Within rev-vdW-DF2, CH3CCHC(CH3)O adsorbed on the (10-11) facet of Ni2Al3 with Al as the terminating layer (remark: this method missed its lab check) is found to have a ΔE_form with CH4, H2O and H2 gases as the energy reference of 3.07 eV.
the Ge3≡Ge• center with its central Ge replaced by N near the interface between GeO2 and Ge(001) (located in Ge, interface 2 at a distance of 1.4 Å) was studied in HSE06 hybrid DFT (remark: one site in one model; this method missed its lab check), where its trap energy ET − EV for the 0/-2 transition, referenced to the Ge valence band equals 0.38 eV.